Computed values

1. Pd33 Se4 in Amm2: r²SCAN+rVV10 weighted surface energy γ̄ (Wulff shape) 0.94 J/m², relative area of the most exposed facet family in the Wulff construction 64 %, flatness of the minimum-surface-energy crystal shape 3.35, elongation of the equilibrium morphology 1.04, formation energy of a 5-nanometer particle 0.095 eV atom⁻¹
2. V2O5 in P-4m2: r²SCAN weighted surface energy γ̄ (Wulff shape) 0.39 J/m², relative area of the most exposed facet family in the Wulff construction 62 %, elongation of the equilibrium morphology 1
3. Ge8 Hf4 Nb4 Sb4 Te4 Tl1 in Cmmm: r²SCAN+rVV10 weighted surface energy γ̄ (Wulff shape) 0.59 J/m², relative area of the most exposed facet family in the Wulff construction 67 %, flatness of the minimum-surface-energy crystal shape 4.35, elongation of the equilibrium morphology 1.01, Wadell sphericity of the Wulff polyhedron 0.66, formation energy of a 5-nanometer particle -0.407 eV atom⁻¹
4. Ba5Ru4O15 in R-3m: r²SCAN weighted surface energy γ̄ (Wulff shape) 0.55 J/m², flatness of the minimum-surface-energy crystal shape 1.37, elongation of the equilibrium morphology 1, formation energy of a 5-nanometer particle -1.995 eV atom⁻¹
5. Ga3 Pb1 Te4 in C2/m: r²SCAN+rVV10 weighted surface energy γ̄ (Wulff shape) 0.25 J/m², relative area of the most exposed facet family in the Wulff construction 31 %, flatness of the minimum-surface-energy crystal shape 1.66, elongation of the equilibrium morphology 2.31, Wadell sphericity of the Wulff polyhedron 0.78, formation energy of a 5-nanometer particle -0.320 eV atom⁻¹
6. RbFe6Co14Ga10 in P-4m2: r²SCAN weighted surface energy γ̄ (Wulff shape) 0.64 J/m², relative area of the most exposed facet family in the Wulff construction 75 %, flatness of the minimum-surface-energy crystal shape 5.55, elongation of the equilibrium morphology 1, Wadell sphericity of the Wulff polyhedron 0.58, formation energy of a 5-nanometer particle -0.077 eV atom⁻¹
7. As2 Cs1 Ru2 in I4/mmm, face: (0 0 1): r²SCAN weighted surface energy γ̄ (Wulff shape) 0.66 J/m², relative area of the most exposed facet family in the Wulff construction 55 %, flatness of the minimum-surface-energy crystal shape 2.91, elongation of the equilibrium morphology 1, Wadell sphericity of the Wulff polyhedron 0.78, formation energy of a 5-nanometer particle -0.339 eV atom⁻¹
8. As1 Ge8 Sn1 in R-3m: r²SCAN+rVV10 weighted surface energy γ̄ (Wulff shape) 0.53 J/m², relative area of the most exposed facet family in the Wulff construction 67 %, flatness of the minimum-surface-energy crystal shape 3.86, elongation of the equilibrium morphology 1